Si5 Y3 [Fdd2] was studied in r²SCAN, where its electronic density of states at the Fermi level N(EF) equals 0.39 per eV per atom.
Within r²SCAN, Yb2Pd3AuSi4 [P-4m2] is found to have a volume per atom of 17.3 Å³/atom.
Ca3 Pt1 [Pnma] was studied in r²SCAN, where its reflectance (λ = 450 nm) equals 48 %, its reflectance (λ = 550 nm) equals 62 %, its reflectance (λ = 633 nm) equals 63 % and its reflectance (λ = 650 nm) equals 63 %.
Fe1 Hf3 Sn1 [P2_1/m] was studied in r²SCAN, where its formation energy per atom equals -0.19 eV atom⁻¹.
Within r²SCAN, KBiF6 [Ia-3] is found to have an electron band mass of 1.50 m₀.
Within r²SCAN, Hf1 Li6 N6 Zr2 [P-31m] is found to have a computed energy band gap of 2.16 eV.
B2 Fe2 Tb1 [I4/mmm] was studied in r²SCAN, where its volume per atom equals 12.1 Å³/atom.
F7 Li2 V2 [P-1] was studied in r2SCAN+U, where its formation energy per atom equals -3.09 eV atom⁻¹.
LaNiSiH [P4/nmm] was studied in r²SCAN, where its product of resistivity and electron mean free path along the least favourable axis equals 25.7 ×10⁻¹⁶ Ω m².
Within r²SCAN, L12 LaPd3 [Pm-3m] is found to have a CIELAB lightness of 77, a CIELAB a* of -3, a colour coordinate b* of 1 and a CIELAB chroma C* of 3.
Within r²SCAN, Sc4FeSb [C2/c] is found to have a mean sphere-integrated spin moment per Fe atom of 2.00 μ_B.
Within r²SCAN, V6Rh12Zn [R-3] is found to have an electronic density of states at the Fermi level N(EF) of 0.82 per eV per atom.
Within r²SCAN, Ge3 Li2 Sm2 [Cmcm] is found to have a compression modulus of 69 GPa.
Br1 Cs1 I1 Tl1 [R3m] was studied in HSE, where its computed energy band gap equals 3.86 eV.
Eu1 Li1 O4 Ti1 [Pbcm] was studied in r²SCAN, where its E_above_hull equals 50 meV/atom, its cohesive energy per atom equals 5.90 eV atom⁻¹ and its volumetric mass density equals 5.50 g/cm^3.
Ir1 S5 Y7 [Cmc2_1] was studied in r²SCAN, where its total spin magnetization with SOC equals 0.34 μB per formula unit.
C12H6O4S2 [P2_1/c] was studied in r2SCAN+rVV10, where its average Bader charge of C equals 0.27 e, its average Bader charge of H equals 0.13 e, its average Bader charge of O equals -1.18 e and its average Bader charge of S equals 0.30 e.
Fe1 O7 Rh1 Sr3 [I4mm] was studied in r2SCAN+U, where its principal EFG component Vzz at the Fe site equals -0.81 ×10²¹ V/m², its η of the EFG at Fe equals 0.00, its principal EFG component Vzz at the Rh site equals -6.95 ×10²¹ V/m² and its η of the EFG at Rh equals 0.00.
Ca6SnO8 [Fm-3m] was studied in r²SCAN, where its r2SCAN Eg w/o SOC equals 3.89 eV.
Within r²SCAN, B2 Co1 Ru1 Y1 [I-4m2] is found to have a formation energy per atom of -0.54 eV atom⁻¹.
Ni3 O16 Te2 Ti3 [Cm] was studied in HSE, where its computed direct band gap equals 1.64 eV and its computed energy gap including spin-orbit interaction equals 1.64 eV.
Fr2EuBr4 [I4/mmm] was studied in r2SCAN+rVV10, where its volume per atom equals 44.4 Å³/atom.
Within r2SCAN+U, Mn1 O6 Sn1 W1 [P-31c] is found to have a compression modulus of 125 GPa.
C14H20N2O2 [P2_1/c] was studied in HSE, where its computed energy band gap equals 4.05 eV.